Computed values

Crystal, Space group, Functional, Result, lab value
olivine-type Mg₂SiS₄, Pnma, r2SCAN shifted to the HSE06 gap, refractive index n_a at 589 nm 2.22; real part of the refractive index for E ∥ b at 589 nm 2.22; refractive index for 589 nm light polarised parallel to the c-axis 2.29, -
triclinic C₁₃H₁₆BF₂NO₃, P1, r2SCAN+rVV10 shifted to the HSE06 gap, refractive index at 589 nm in a direction 19° from the a axis 1.55; index of refraction at 52° to the b-axis for a wavelength of 589 nm 1.86; refractive index at 589 nm at 40° to the c axis 2.01, -
monoclinic KNaMoO₄, P2₁/m, r2SCAN shifted to the HSE06 gap, real part of the refractive index for E ∥ b at 589 nm 1.72; refractive index for 589 nm light polarised parallel to the c-axis 1.74; index of refraction for 589 nm light polarized perpendicular to the bc-plane 1.79, -
tetragonal Tl₂IBr, P4/mmm, r2SCAN+rVV10 shifted to the HSE06 gap, n(E ⊥ c) at 589 nm 2.47; refractive index for 589 nm light polarised parallel to the c-axis 2.46, Tl2IBr (phase not stated): refractive index = 2.567 (at 589 nm)